Simulation summary

Within r2SCAN, Ta10C9 in C2/m is found to have a G-modulus of 197 GPa and a Young modulus of 485 GPa. Experiment gives TaC0.90 (alloy, B1, Fm-3m) a Young's modulus of 477 GPa (polycrystal, 298 K, acoustic measurements).
V48Ga15BC16 in No. 42 was studied in r2SCAN, where its G-modulus equals 98 GPa and its Young modulus equals 252 GPa.
Within r2SCAN+rVV10, VTc2Sb in No. 225 is found to have a G-modulus of 110 GPa and a Young modulus of 288 GPa.
Within r2SCAN, Mn2FeRh4Sb in No. 59 is found to have a G-modulus of 83 GPa and a Young modulus of 218 GPa.